Calculated properties

Crystal  Theory  Remark  log10 of the desorption rate constant in s⁻¹ at 200 °C  log10 of the desorption rate constant in s⁻¹ at 300 °C  log10 of the desorption rate constant in s⁻¹ at 400 °C
CH3 adsorbed on W(110)  detailed balance with unit sticking on r2SCAN+rVV10//rev-vdW-DF2  the same calculation in rev-vdW-DF2 missed its lab check on binding energies  -11.9  -6.9  -3.4